Computed values

Compound; Theory; Remark; Thermochemical threshold energy at 0 K [eV]
dissociative attachment process e + SnFI2 → I + SnFI⁻ in the gas phase; PBE0-D3(BJ)//ωB97X-D3(BJ); not checked against measurements; -0.61
gas-phase dissociative ionization e⁻ + Ni(CO)2(SMe2) → Ni(CO)(SMe2) + CO⁺ + 2 e⁻; r²SCAN-D4//ωB97X-D3(BJ); not checked against measurements; 15.71
gas-phase ion-pair formation e⁻ + NiCl2(SMe2) → NiCl2⁻ + Me2S⁺ + e⁻; ωB97M-V//ωB97X-D3(BJ); not checked against measurements; 6.71
dissociative attachment process e + RuH2(CO)2 → H + RuH(CO)2⁻ in the gas phase; B2GP-PLYP-D3(BJ)//ωB97X-D3(BJ); not checked against measurements; 0.73